DFT results

Compound; Symmetry; Method; Result
BaFe₂PbO₆; P4/mmm; revPBE; total magnetic moment per atom 0.7 Bohr magnetons per atom
InGaSb2; P3m1; PBEsol; bulk modulus B_0 46 GPa